Formula	Space group	System	Theory	Remark	Result
cesium gold hydride (Cs2AuH)	R-3m, rhombohedral	-	HSE	-	computed direct gap E_g,dir 2.708 eV
lead aluminum tantalum oxide (Pb2AlTaO6)	Pmm2, orthorhombic	-	HSE	-	computed direct gap E_g,dir 2.576 eV
Ag2Zn2AlGaS6	P1, triclinic	-	r²SCAN	without LO-TO splitting	highest Γ-point phonon frequency 473 cm-1
intermetallic SrCuNiZn2	Cmcm, orthorhombic	-	LDA	-	mean atomic volume 16.6 A^3/atom
Pb5Se4Te	C2/m	-	r²SCAN	-	mean atomic volume 30.5 A^3/atom
CdZn3TeSe3	Pm, monoclinic	-	GGA-PBEsol	-	polycrystalline transverse sound velocity 2.046 km/s; θ_D from elastic constants 233.2 K
Sc2ZrGaC	P4/mmm	on the lattice of Sc2TiGaC	r²SCAN	without LO-TO splitting	highest Γ-point phonon frequency 779 cm-1
ordered TaAs0.5P0.5	Imm2, orthorhombic	-	BEEF-vdW	-	mean atomic volume 16.8 A^3/atom